First-principles data

Q: What does DFT (r2SCAN) give for PaHg in P-6m2?
A: The absorption of a small sphere in water (400 to 700 nm) is 13 μm²/μm³ and the absorption of a small sphere in water (700 to 1350 nm) is 3.3 μm²/μm³.

Task: estimate the DFT (r2SCAN) result for Ni2RhGa in P4/mmm.
Answer: absorption of a small sphere in water (400 to 700 nm) 15 μm²/μm³ and absorption of a small sphere in water (700 to 1350 nm) 4.8 μm²/μm³

Q: What does DFT (r2SCAN) give for VWRhIr in I-4m2?
A: The absorption of a small sphere in water (400 to 700 nm) is 8.0 μm²/μm³ and the absorption of a small sphere in water (700 to 1350 nm) is 4.5 μm²/μm³.

Task: estimate the DFT (r2SCAN) result for Fe3Co5 in P4/mmm.
Answer: absorption of a small sphere in water (400 to 700 nm) 14 μm²/μm³ and absorption of a small sphere in water (700 to 1350 nm) 6.3 μm²/μm³